crystal, case, functional, remark, "Ge 3d5/2 BE (vs. E_vac of the adsorbate-free surface, one-point calibration to experiment) [eV]", Ge 3d5/2 relative binding energy (substrate line set to zero) [eV]
unpassivated germanium (100) in the p(2×2) tilted-dimer structure, "surface Ge atom (bonded to 3 Ge, and to Cl of the adsorbate; 0.6 Å below the adsorbate-free surface's top heavy atom) beside intact adsorbed BCl3, 0.78 nm⁻² coverage", HSE06 ΔSCF on r2SCAN+rVV10 geometries, "its lab check passed, but had no case like this; partly dissociated, with a bond stretched by over 18%; a 3p hole stands in for the 3d one; at best metastable, as a reacted form is lower", 34.22, 0.40